Computed values

1. WTaTi (space group Imma, orthorhombic): SevenNet-l3i5 (machine-learned potential) E_f -0.1 eV/atom
2. CaBa₃Sb₂O (space group P4/mmm, tetragonal): MACE-MPA-0 (machine-learned potential) E_f -1.2 eV/atom
3. AlGa₂NAs₂ (space group P3m1, trigonal): LDA E_f -0.3 eV/atom
4. HfGe2SiO8 (space group Pmmm): GGA-PBEsol E_f -2.4 eV/atom
5. BaCdSn2 (space group Amm2): GGA-PBE E_f -0.3 eV/atom
6. chalcopyrite SnZnAs₂ (space group I4̄2d, tetragonal): LDA E_f -0.1 eV/atom [experiment: formation enthalpy -58.6 kJ/mol, or -0.152 eV/atom]
7. GaIn₂Sb₃ (space group Imm2, orthorhombic): PET-MAD-S 1.6 (machine-learned potential) E_f -0.2 eV/atom
8. Ga₅CuSe₈ (space group F4̄3m, cubic): GGA-PBEsol E_f -0.4 eV/atom
9. TiSnPb₂O₆ (space group P4/mmm, tetragonal): GGA-PBE E_f -1.8 eV/atom
10. BiAuInAg₉ (space group P3m1, trigonal): GGA-PBE E_f 0.0 eV/atom
11. Al₂CuIr (space group P4/mmm, tetragonal): r²SCAN (remark: doubtful: it includes the strain energy of another functional's geometry) E_f -0.6 eV/atom
12. Ge₄STe₃ (space group Pm, monoclinic): GGA-PBEsol E_f -0.1 eV/atom
13. TlInSe3 (space group R3m): LDA E_f -0.3 eV/atom
14. Ni₂GeSi (space group Pmn2₁, orthorhombic): WC (remark: doubtful: it includes the strain energy of another functional's geometry) E_f -0.5 eV/atom
15. SnZrS₄ (space group P3̄m1, trigonal): PBE+D3(BJ) E_f -1.1 eV/atom
16. NbHfN₂ (space group P4/mmm, tetragonal): PET-MAD-S 1.6 (machine-learned potential) E_f -1.5 eV/atom
17. BiMn₂Ti (space group I4/mcm, tetragonal): GGA-PBE E_f 0.3 eV/atom
18. h-BN: PET-MAD-S 1.6 (machine-learned potential) (remark: doubtful: it includes the strain energy of another functional's geometry) E_f -1.4 eV/atom [experiment: formation enthalpy -254.4 kJ/mol, or -1.318 eV/atom (hexagonal, 298 K)]
19. VTiHf₂O₈ (space group Cm, monoclinic): GGA-PBEsol E_f -3.2 eV/atom
20. Sc₂LiNaSe₄ (space group P4/mmm, tetragonal): LDA (remark: doubtful: it includes the strain energy of another functional's geometry) E_f -1.5 eV/atom
21. AlGa₅As₆ (space group Cm, monoclinic): GGA-PBE E_f -0.4 eV/atom
22. Hg₆S₃Te₂Se (space group P31m, trigonal): revPBE+D3 E_f -0.3 eV/atom
23. Pb2GaNbO6 (space group P4/mmm): vdW-DF-cx (remark: doubtful: it includes the strain energy of another functional's geometry) E_f -2.0 eV/atom
24. AlGa5N6 (space group Cm): GGA-PBE (remark: doubtful: it includes the strain energy of another functional's geometry) E_f -0.6 eV/atom